Ga<sub>2</sub>In<sub>2</sub>S<sub>3</sub>Te (P3m1), substitutional Br on the S site (site 1 of 3), substituted fraction x = 1/12 by HSE06+D3(BJ) (remark: doubtful: it includes the strain energy of another functional's geometry) => substitution energy 1.13 eV
Mg6Rh2Pt (P-3m1), Ir substituting for Pt, 1 in 4 by r2SCAN meta-GGA => substitution energy 1.09 eV
C<sub>2</sub>TaTi<sub>3</sub> (P6<sub>3</sub>/mmc), substitutional F on the C site, substituted fraction x = 1/16 by HSE06 hybrid DFT => substitution energy -1.85 eV
B<sub>2</sub>CLaPt<sub>2</sub> (I4/mmm), substitutional P on the C site, substituted fraction x = 1/5 by PET-OMat-S (machine-learned potential) => substitution energy 0.81 eV
AgAl<sub>2</sub>Sc<sub>2</sub> (P4/mbm), substitutional Pt on the Ag site, substituted fraction x = 1/6 by HSE06 hybrid DFT => substitution energy -2.29 eV
Nb2Ir2GaBi (Fdd2), Os substituting for Ir, 1 in 8 by DFT-LDA (remark: doubtful: it includes the strain energy of another functional's geometry) => substitution energy 1.52 eV
IrSn (P-3m1), substitutional Cd on the Ir site, substituted fraction x = 1/18 by r2SCAN meta-GGA => substitution energy 0.52 eV
GeLa<sub>4</sub>Te<sub>3</sub> (Cmmm), substitutional Al on the Ge site, substituted fraction x = 1/4 by HSE06 hybrid DFT (remark: doubtful: it includes the strain energy of another functional's geometry) => substitution energy 1.83 eV
As<sub>6</sub>Ga<sub>7</sub>N (I-4m2), substitutional In on the Ga site (site 2 of 4), substituted fraction x = 1/14 by DFT (PBEsol) => substitution energy 0.51 eV
Mn<sub>3</sub>Nb<sub>2</sub>Rh (P6<sub>3</sub>/mmc), substitutional Ru on the Rh site, substituted fraction x = 1/6 by DFT-LDA (remark: doubtful: it includes the strain energy of another functional's geometry) => substitution energy 0.36 eV
Ge<sub>4</sub>S<sub>2</sub>SnTe<sub>3</sub> (Cm), substitutional Se on the S site (3-fold site), substituted fraction x = 1/6 by GAM (remark: doubtful: it includes the strain energy of another functional's geometry) => substitution energy -0.59 eV
WO3 (Pm-3m), Au substituting for W, 1 in 8 by DFT (PBEsol) => substitution energy 11.51 eV